Calculations on the gas-phase reaction Ru(C2H5)Cp(CO)2 + SiH3OH → Ru(OSiH3)Cp(CO)2 + C2H6 (second reactant: a molecular model of a lone silanol, in its smallest model; surface modeled: silica) with PW6B95-D3(BJ)//ωB97X-D3(BJ) (remark: not checked against measurements) yield a transition-state enthalpy at 298 K (relative to the separated reactants, singlet path, step 2 of 2) of 68.5 kJ/mol.
Calculations on the band of the bend of NH bonded to two Si (2 modes per cell) at the reacting site before the step N-H* + B2H6 → N-B2H5* + H2 on β-Si3N4(0001) with 6.0 NH2/nm² and 6.0 NH/nm² (slab model with a cell area of 1.5 nm²) with r2SCAN+rVV10 (remark: not checked against measurements) yield an infrared intensity (per cell, field normal to the surface) of 20 km/mol.
With r2SCAN+rVV10, we obtain for an F atom (bonded to Al of the surface) of reacted BF3 (split into BF2 (on Al and N) and F (on Al)) on pristine AlN (10-10) facet (areal coverage of 1.08 per square nanometer) (remark: other products may be lower) a bond length F-Al (to the surface) of 1.66 Å and a height above the adsorbate-free surface's top heavy atom of 1.7 Å.
Calculations on Mo((CH3)3CN)2(N(CH3)2)2 adsorbed on Mo(321) precovered with 3.0 N(CH3)2 per nm² (periodic surface cell of 1.67 square nanometres) with rev-vdW-DF2 (remark: the program warned about an electronic state; an adsorbed state may be short-lived) yield a C-C bond length within the adsorbate of 1.54 Å, a longest Mo-N bond length within the adsorbate of 1.98 Å and a longest C-N bond length within the adsorbate of 1.45 Å.
With DLPNO-CCSD(T)/CBS//B3LYP-D4 plus ωB97M-V/SMD solvation, we obtain for the aqueous cleavage of the Si-Si bond of Si(SiH3)F2-SiH3 (a cluster model of silicon) by water (no further explicit waters, etchant at 1 mol/L, direct path with no adduct) (remark: this method missed its lab check) a Gibbs energy barrier at 25 °C (largest rise from the reactants or any minimum reached first) of 151.6 kJ/mol and a log10 of the Eyring rate per bond in s⁻¹ (25 °C, in pure water) of -13.8.
Calculations on an O atom (bonded to 2 In, 1 Ga and 1 Zn; 4.00 Å from the defect) at an O vacancy (charge 0; the missing O was bonded to 2 Ga and 1 Zn; nearest metals Zn at 1.6 Å, Ga at 1.7 Å, Ga at 2.3 Å, Ga at 2.8 Å and Zn at 3.7 Å) in In-Ga-Zn oxide (amorphous, 1:2:1 metal atomic ratio) with DFT-r2SCAN (remark: not checked against measurements; a learned potential made the glass; with the core hole its sign may differ) yield an initial-state O 1s binding-energy shift (relative to its element's mean in the defect-free film) of 0.37 eV and an initial-state O 1s binding-energy shift (relative to the same atom without the defect) of -0.07 eV.
With r2SCAN+rVV10, we obtain for a free-standing (001) film of 8 cation layers cut from tetragonal (P42/nmc) Hf0.5Zr0.5O2 (indexed on a 3.6 × 3.6 × 5.2 Å cell, Hf and Zr in alternate planes, with 2 H2O taken up on each face per 26 Å² cell) (remark: not checked against measurements; it may have no barrier to the lower form; sensitive to the arrangement of H; only metastable) a spacing between cation layers 7 and 8 (counted from the face with the higher vacuum level) of 2.593 Å.
With r2SCAN+rVV10//rev-vdW-DF2, we obtain for Zn(C2H5)2* + WCl6* → Zn(C2H5)2Cl* + WCl5* on W(110) (remark: this method puts whole depositions too far uphill; a bond is so stretched that an adsorbate may be little more than its pieces) a reaction energy (each species adsorbed separately) of -2.17 eV.
Calculations on P trapped at a vacancy of Al in Ti2AlC (P63/mmc) with r2SCAN+rVV10 on rescaled r2SCAN geometries (remark: not checked against measurements) yield a log10 of the vacancies per host atom needed to trap half of the P (100 °C) of -47.6, a log10 of the vacancies per host atom needed to trap half of the P (400 °C) of -26.9 and a log10 of the vacancies per host atom needed to trap half of the P (800 °C) of -17.2.
Calculations on an O atom (neighbours Zn at 1.94 Å (which has 4 O), Zn at 1.95 Å (4 O), Zn at 2.01 Å (4 O), In at 2.11 Å (6 O)) in amorphous InGaZnO4 (cooled at 3 K/ps) (defect-free, quenched sample 7, 1 eV broadening, energy scale calibrated to ZnO's measured peak) with r2SCAN with a full core hole (remark: not checked against measurements; a learned potential made the glass) yield a peak cross-section of the O K-edge absorption (1st of 2 peaks) of 1.29 Mb and a peak cross-section of the O K-edge absorption (2nd of 2 peaks) of 0.77 Mb.
With rev-vdW-DF2//r2SCAN+rVV10, we obtain for the reaction Sn(CH3)2* + F* + Al(CH3)3(g) → Sn(CH3)3* + AlF(CH3)2(g) at a top Sn atom (originally bonded to 5 O and 1 F) on fluorinated rutile SnO2(110) surface with F coverage of 9.3 nm⁻² (in-plane supercell area: 1.29 nm2) (remark: not checked against measurements; a state may be metastable; sensitive to the slab's thickness) a reaction energy of the ligand's uptake of -0.77 eV.
Calculations on the band of the Si-O stretch of O bonded to two Al and Si (one mode per cell) at the reacting site before the step O-H* + O-SiMe2(NMe2)* → (O)2SiMe2* + HNMe2 (earlier: SiMe2(NMe2)2 binds at O-H and loses NMe2 as HNMe2) on hydroxylated α-Al2O3(0001) with a bridging OH density of 15.3 nm⁻² (slab model with a cell area of 1.4 nm²) with DFT-PBEsol (remark: not checked against measurements) yield an infrared intensity (per cell, field normal to the surface) of 160 km/mol.
Calculations on the etch step (*Ge)(*Si)SiCl2 + Cl(g) → (*Ge)SiCl3 + *Si• (Cl• breaking the Si-Si back bond; once the site has reacted with 1 Cl2) on Si0.5Ge0.5(100) 2×1 with a single Cl bonded to each dimer atom (in-plane supercell area: 1.22 nm2) with HSE06-D3(BJ)//r2SCAN+rVV10 with a CCSD(T) cluster correction (remark: not checked against measurements; includes the strain of a crowded layer; one random arrangement of the alloy; without the halogen atom's spin-orbit coupling) yield an adsorption energy before reaction (negative if bound) of -0.22 eV.
With TASK, we obtain for C on O's site with added H near the interface of amorphous Al2O3 on β-Ga2O3(-201) (3.4 Å into β-Ga2O3 from interface 1) (remark: one site in one model; a metastable level in HSE06; the passivant doesn't stay bonded at the defect; includes a wider rearrangement of the stack; an unsure charge correction; the same calculation in HSE06 missed its lab check) a transition level above valence band of β-Ga2O3 (+5/+4) of 2.41 eV and a transition level above valence band of β-Ga2O3 (+4/+3) of 0.53 eV.
With r2SCAN+rVV10 with HSE06 band edges, we obtain for P on Pb's site in rock-salt PbSe (Fm-3m) (with the pure elements as reservoirs) (remark: not checked against measurements) a formation energy with Fermi level in mid gap of 2.26 eV and a most stable charge with Fermi level in mid gap of 1 e.
With PBEsol on HSE06 geometries, we obtain for the F–F complex (F_O–F_O) in rutile TiO2 (charge 0, spin 1, about C2 symmetry, nucleus: F with 3 Ti at 2.12 to 2.14 Å, part of the defect, 4.06 Å from the atom with the most spin, mean of 2 alike) (remark: in a test radical the isotropic part was over 25% off the all-electron value) an isotropic ¹⁹F hyperfine coupling a of -0.10 MHz and an axial ¹⁹F hyperfine coupling b (A∥ = a + 2b) of 0.27 MHz.
With RPBE//rev-vdW-DF2, we obtain for the Langmuir–Hinshelwood step H2* + Cl* → HCl* + H* on Al-terminated Ni2Al3(10-11) an activation barrier from the separately adsorbed reactants of 1.42 eV.
With r2SCAN+rVV10, we obtain for a w-Al0.67Sc0.33N(0001) capacitor (Mo(110) electrodes, shorted, V = 0) (8 cation planes thick, ordered alloy with zigzag chains of the rarer cation, bcc Mo strained to fit the film, single domain, with 1/3 F added for each outermost cation at its top interface, polarized away from the top interface, planes counted from the interface that the polarization points away from) (remark: not checked against measurements; an interface reacted) an out-of-plane polar cation-anion offset in cation plane 1 of 0.80 Å, an out-of-plane polar cation-anion offset in cation plane 2 of 0.53 Å, an out-of-plane polar cation-anion offset in cation plane 3 of 0.50 Å, an out-of-plane polar cation-anion offset in cation plane 4 of 0.51 Å, an out-of-plane polar cation-anion offset in cation plane 5 of 0.51 Å and an out-of-plane polar cation-anion offset in cation plane 6 of 0.51 Å.
With HSE06 on r2SCAN geometries, we obtain for an In atom (bonded to 6 O at 2.13 to 2.43 Å) in amorphous InZnO_x (In/Zn = 5/1) (defect-free, melt-quenched sample 3) (remark: such values missed their lab check, which had only other elements; a learned potential made the glass) a quadrupole coupling C_Q of ¹¹⁵In of 182 MHz.
Calculations on Si(111) (top Si atoms each bonded to one OH) after replacing 7.8 OH/nm² with F (in-plane supercell area: 1.15 nm2) with r2SCAN+rVV10 (remark: this method missed its lab check on level shifts) yield a highest occupied level of the slab's upper half (relative to vacuum) of -6.68 eV and a lowest unoccupied level of the slab's upper half (relative to vacuum) of -5.52 eV.
Calculations on the reaction Ti(CH2)(CH3)Cp2* → Ti(CH3)Cp2* + CH2* on Si-terminated C49-TiSi2(021) (axes a < c < b) with harmonic transition-state theory on RPBE//rev-vdW-DF2 yield a log10 of the forward rate constant in s⁻¹ (200 °C) of 3.9, a log10 of the forward rate constant in s⁻¹ (300 °C) of 5.4, a log10 of the forward rate constant in s⁻¹ (400 °C) of 6.4 and a log10 of the backward rate constant in s⁻¹ (300 °C, per site at unit coverages) of 5.4.
Calculations on a regular Si-O bond near the interface of SiO2 on the polar faces of Al0.25Ga0.75N (1.4 Å into the amorphous SiO2 from interface 2, the N face, (000-1), of Al0.25Ga0.75N against SiO2, total charge 0, reaction: Si-O + H2 → Si-H + H-O) with HISS (remark: one path at one site in one model; the bonds that change differ from those named; the products have a lower arrangement; not checked against measurements) yield an energy of the final state relative to the neutral site alone and H2 in the gas of 1.70 eV.
With PBEsol (partly with r2SCAN force constants) + T-matrix and Boltzmann transport, we obtain for substitutional Ta on the C site in 4H-SiC (4H lattice with 1·10²⁰ cm⁻³ Ta_C(k) centers, off-site geometry, +2 charge state, 1 unpaired electron each, ignoring phonon scattering by electrons and holes, average over x, y and z) (remark: the same calculation in r2SCAN missed its lab check on dopants that give free carriers; the defect's scattering is probably a little low; leaves out scattering by the defect's spin or reorientation; from a small supercell, whose images affect the defect strongly) a lattice thermal conductivity at 200 K of 117 W/(m K), a lattice thermal conductivity at 400 K of 70.6 W/(m K) and a lattice thermal conductivity at 600 K of 54.8 W/(m K).
With PBEsol on HSE06 geometries, we obtain for the Zr–Y complex (Zr_Hf–Y_Hf) in m-HfO2 (charge 0, spin 1/2, about C1 symmetry, nucleus: Hf with 7 O at 2.04 to 2.21 Å, 2.14 Å from the atom with the most spin) (remark: the isotropic part lacks core polarization) an isotropic ¹⁷⁷Hf hyperfine coupling a of -12.2 MHz and an axial ¹⁷⁷Hf hyperfine coupling b (A∥ = a + 2b) of -0.40 MHz.